Simulation summary

With r²SCAN, we obtain for La2Ni3PdP4 [P-4m2, No. 115] a La 5d contribution to N(EF) in states per eV per La atom of 0.25, a La 4f contribution to N(EF) in states per eV per La atom of 0.073, a Ni 3d contribution to N(EF) in states per eV per Ni atom of 0.48, a Pd 4d contribution to N(EF) in states per eV per Pd atom of 0.34 and a P 3p contribution to N(EF) in states per eV per P atom of 0.26.
Calculations on PuBrF [P4/nmm, No. 129] with r²SCAN+U yield a Pu 6d contribution to N(EF) in states per eV per Pu atom of 0.009, a Pu 5f contribution to N(EF) in states per eV per Pu atom of 0.43, a Br 4p contribution to N(EF) in states per eV per Br atom of 0.004 and a F 2p contribution to N(EF) in states per eV per F atom of 0.002.